{"compound": "NiCu2Zn3", "space_group": "P-3m1", "system": "neutral Cu-on-Zn antisite (next to 7 Cu and 1 Ni), 36-atom cell", "method": "r²SCAN-L", "density of states within about 0.4 eV of the Fermi level [states/eV per atom]": 0.356}
{"compound": "In2Zn", "space_group": "Fm-3m, no. 225", "system": "neutral interstitial O atom, 24-atom supercell", "method": "HISS", "remark": "doubtful", "density of states within about 0.4 eV of the Fermi level [states/eV per atom]": 0.274}
{"compound": "pyrochlore yttrium ruthenate", "system": "Sn-on-Y substitution, 1 out of 8", "method": "LDA", "remark": "doubtful: the cells may be in different spin or electronic states, so their differences needn't come from the stated change", "density of states within about 0.4 eV of the Fermi level [states/eV per atom]": 0.645, "spin polarisation near the Fermi level [%]": -1.19, "net spin moment of the cell [μB]": 0.286, "largest spin moment on one atom [μB]": 0.560}
{"compound": "Co7Ge3Si", "space_group": "P3m1, no. 156", "method": "r²SCAN", "density of states within about 0.4 eV of the Fermi level [states/eV per atom]": 0.782, "spin polarisation near the Fermi level [%]": -43.63, "largest spin moment on one atom [μB]": 1.845}
{"compound": "A15 AlMo3", "space_group": "Pm-3n, no. 223", "system": "Ti-on-Mo substitution, 1 out of 24", "method": "HSE06", "density of states within about 0.4 eV of the Fermi level [states/eV per atom]": 0.325}
{"compound": "MnAl12", "space_group": "Im-3", "system": "Co substituting for Mn, 1 in 4", "method": "HISS", "density of states within about 0.4 eV of the Fermi level [states/eV per atom]": 0.219}
{"compound": "Zr3YN4", "space_group": "Cmmm, no. 65", "system": "neutral interstitial H atom, 32-atom supercell", "method": "HSE06", "density of states within about 0.4 eV of the Fermi level [states/eV per atom]": 0.233}
{"compound": "In2La6N", "space_group": "Fm-3m, no. 225", "system": "As-on-N substitution, 1 out of 4", "method": "HSE06", "density of states within about 0.4 eV of the Fermi level [states/eV per atom]": 0.690}
{"compound": "Al3Au4Sr2Ge", "space_group": "P-4m2, no. 115", "system": "neutral Al on the Ge site, 40-atom supercell", "method": "MGGAC", "density of states within about 0.4 eV of the Fermi level [states/eV per atom]": 0.392}
{"compound": "Fe3Ir", "space_group": "P4/mmm", "method": "PBEsol", "density of states within about 0.4 eV of the Fermi level [states/eV per atom]": 0.842, "spin polarisation near the Fermi level [%]": -4.45, "largest spin moment on one atom [μB]": 2.716}
{"compound": "Pt2HfMgSr", "space_group": "I-4m2, no. 119", "method": "PBEsol", "density of states within about 0.4 eV of the Fermi level [states/eV per atom]": 0.676}
{"compound": "Al4Ta2Zr", "space_group": "I4/mmm, no. 139", "method": "OFR2", "density of states within about 0.4 eV of the Fermi level [states/eV per atom]": 0.415}